First-principles data

With DFT (r2SCAN), we obtain for the trigonal Mg7In2 (11-20) surface in P-31m (5.5 Å thick) (remark: doubtful: the cells may differ in a second way, such as a distortion that only some of them made, so their differences needn't come from the stated change) an E_vac − E_F of 3.84 eV.
Calculations on tetragonal PtCoNi2Si2 in P4mm with hybrid DFT (HSE06) yield a volume per atom of 11.7 Å^3/atom.
Calculations on the rhombohedral Cd2Zn2Se3Te (11-20) surface in R3m (10.5 Å thick) with DFT (r2SCAN) yield an ionization potential (IP) of 5.70 eV.
With hybrid DFT (HSE06), we obtain for the (11-20) surface of Ga3BN2P2 in P3m1 (5.0 Å film) a calculated direct gap E_g,dir of 1.877 eV.
Calculations on tetragonal ordered ZnSe0.75Te0.25 in I-42m with Stillinger-Weber (force field) yield a c44 of 38.90 GPa, a Poisson's ratio (Voigt–Reuss–Hill average) of 0.302, a longitudinal sound velocity v_l (polycrystalline) of 4.660 km s⁻¹, a transverse wave speed c_T in a polycrystalline solid of 2.482 km s⁻¹ and a Θ_D (elastic) of 285.1 K.
Calculations on v(Al)^{×} (next to 4 Sb) in tetragonal ordered AlAs0.2Sb0.8 in I-4 (40 atoms per supercell) with DFT (r2SCAN) yield an average outward movement of the atoms coordinating the defect site of -0.247 Å and a largest displacement magnitude among host-lattice atoms of 0.258 Å.
Calculations on Mn(Sc) in cubic ScPtNiSn in F-43m (1 of 8 replaced) with DFT (PBEsol) yield a lattice parameter a of 6.359 Å, a mean distance between the dopant and its 8 nearest neighbours of 2.558 Å and a relative variation of the volume per atom of -0.651 %.
With SCAN+rVV10, we obtain for tetragonal Ta2RuRhCo2Al2 in P-4m2 a DOS near E_F (about ±0.4 eV) of 0.314 states/eV per atom, an electron spin polarization in an energy window around E_F of 96.56 % and a maximum spin magnetic moment on a single atom of 1.457 μB.
With DFT (PBEsol), we obtain for Mn(Sc)^{×} in tetragonal ScMnFeB2 in I-4m2 (25-atom host supercell, chemical potentials taken from the elemental phases) a defect formation energy of 2.16 eV.
Calculations on Sc5Bi4Te in I4/m with GAM yield a calculated bandgap of 0.00 eV.
Calculations on a (010)-oriented surface of orthorhombic Cs2Se (dicesium selenide) in Fdd2 (4.8 Å thick) with PBEsol+D3(BJ) yield a CBM depth below vacuum of 1.15 eV.
Calculations on N substituting for O (next to 4 In) in In3AlO6 in P-6m2 (1 in 18) with DFT (r2SCAN) yield a total spin moment m_s of the cell of 1 μB and a maximum spin magnetic moment on a single atom of 0.653 μB.